Simulation summary

CaZnSeTe (No. 160); PET-MAD-S 1.6 (machine-learned potential); E_f: -1.18 eV per atom